Simulation summary

Task: estimate the HSE result for Sr2MnTeO6 (Fm-3m) (remark: not the ground state).
Answer: net magnetic moment μ 0.50 μB per atom

Task: estimate the PET-OMAD-S (machine-learned potential) result for lead(IV) sulfide (I4/mcm).
Answer: mean atomic volume 23.0 Å^3/atom